Computed values

crystal	space group	case	lab value	method	remark	result
CsMgF3	Pm-3m	started as Pm-3m	-	PET-MAD-S 1.6 (machine-learned potential)	-	cell volume per atom 14.7 Å3/atom
Na3Mn2BiO6	C2	(001) biaxial strain, ε = +1.5%	-	MACE-MPA-0 (machine-learned potential)	-	total energy per atom referenced to zero strain 4.108 meV/atom; average in-plane normal stress (+ tensile, − compressive) 3.296 GPa
Ni7PtAl4	Pm	-	-	LDA	-	density of electronic states g(E) within roughly 0.4 eV on either side of the Fermi level 0.579 states/eV per atom
UPTe	I4/mmm	-	ordered moment = 1.4 μB (UGeTe type, for U)	HSE06	-	density of electronic states g(E) within roughly 0.2 eV on either side of the Fermi level 0.212 states/eV per atom; spin polarisation near the Fermi level 5.02 %; highest spin moment of any atom 1.949 μ_B
UCuAs2	P4/nmm	-	-	PBEsol	-	density of electronic states g(E) within roughly 0.2 eV on either side of the Fermi level 1.647 states/eV per atom; spin polarisation near the Fermi level 81.00 %; Voigt–Reuss–Hill shear modulus 58.02 GPa; Young's modulus (Voigt–Reuss–Hill average) 148.9 GPa; elastic modulus C11 193.7 GPa; elastic modulus C12 85.34 GPa
NbV2W9	Immm	+3.6% shear strain between [010] and [001]	-	HSE06	-	calculated VBM–CBM gap 0.00 eV
Sn3Ge5Se8	Cm	-	-	PBEsol	-	Se-site bond length averaged over the 6 nearest neighbours 2.865 angstrom
Co8BC3	C2/m	spins alternating (010) planes	-	HSE06	doubtful	magnetization M 0.05 Bohr magnetons per atom
ordered ScTa0.5Nb0.5O4	P2	-	-	LDA	doubtful: it includes the strain energy of another functional's geometry	formation enthalpy -3.52 eV per atom
FeCl2F6	R-3	pressure: 4.5 GPa	-	r2SCAN+D3(BJ)	-	cell volume per atom 12.8 Å3/atom
Pt5Al3	Pbam	-	-	rev-vdW-DF2	-	density of electronic states g(E) within roughly 0.4 eV on either side of the Fermi level 0.289 states/eV per atom
C5H4N2O2	P21/m	-2% uniaxial strain along [010]	-	rVV10	doubtful	me* 2.97 m_0
Li2SnGeS4	Cm	-	-	PET-OMat-S (machine-learned potential)	-	cell volume per atom 22.0 Å3/atom
InV4Cu3O12	Im-3	-	-	r2SCAN	-	cell volume per atom 9.6 Å3/atom
CsRb2Au3Sb2	R-3m	-	-	HSE12	-	calculated Eg^dir 1.840 eV; median optical transition energy 3.773 eV
MgY2HfO6	R-3	-	-	PBEsol	-	elastic modulus C13 39.46 GPa; elastic modulus C33 125.1 GPa; elastic modulus C44 48.83 GPa; VRH Poisson's ratio 0.244; polycrystalline longitudinal elastic wave velocity vl 5.711 km s⁻¹; speed of sound (shear waves, polycrystal) 3.321 km s⁻¹
BaYMn4P4	P4/mmm	pressure: 1.5 GPa	-	PBEsol	-	lattice parameter a 3.768 angstrom; cell length c 11.05 angstrom; density 6.034 g/cm^3; mean nearest-neighbour distance 2.404 angstrom; minimum distance from Ba to its nearest neighbors 3.260 angstrom; longest Ba–X distance (X = first-shell neighbor) 3.768 angstrom
MgNi2Ga	Fm-3m	-	-	r2SCAN	-	density of electronic states g(E) within roughly 0.2 eV on either side of the Fermi level 0.591 states/eV per atom; ⟨vF⟩ 5.394 10⁵ m/s; Voigt–Reuss–Hill shear modulus 44.90 GPa; Young's modulus (Voigt–Reuss–Hill average) 121.5 GPa; elastic modulus C11 154.9 GPa; elastic modulus C12 129.9 GPa
Mo2Co5Rh	Amm2	+1% biaxial strain in the (010) plane	-	PET-OMat-S (machine-learned potential)	-	cell volume per atom 12.2 Å3/atom
NbVS2Se2	P-3m1	non-spin-polarized	-	rVV10+SOC	doubtful: the k-mesh, or the interpolation on it, may be too coarse	energy difference E − EFM (reference initialized as FM) 33.65 meV per V atom
FePdMn2N	P4/mmm	-	-	MACE-MPA-0 (machine-learned potential)	-	cell volume per atom 11.9 Å3/atom
Ni8Al	I4/mmm	-	-	PBEsol	-	formation enthalpy -0.19 eV per atom
tetragonal CsPbBr3	-	(001) biaxial strain, ε = -1.2%	-	HSE06	-	εzz (z normal to the (001) plane) 0.632 %
Ca2AuC	Cmcm	-	-	r2SCAN	-	density 5.693 g/cm^3; mean nearest-neighbour distance 2.643 angstrom; lattice parameter a 3.522 angstrom; lattice parameter b 19.05 angstrom; cell length c 5.029 angstrom; C-site bond length averaged over the 6 nearest neighbours 2.562 angstrom